crystal	system	functional	remark	ΔBE_initial(Ti 2p3/2) vs. substrate peak [eV]
hydroxylated anatase TiO2(001) surface (4.7 terminal OH/nm²)	Ti atom (bonded to 4 Cl, and to O of the surface) of intact adsorbed TiCl4, θ = 0.78 nm⁻²	r2SCAN ΔSCF on r2SCAN+rVV10 geometries	its lab check passed, but had no case like this; the real surface's full reconstruction is left out; a bond of the surface opens; less sure for a transition metal in a compound	-0.10